First-principles data

Ga3Al2BAs6 (space group P3m1), -0.8% biaxial strain in the (0001) plane by r2SCAN (remark: without LO-TO splitting) -> highest optical phonon frequency at Γ 641 cm^-1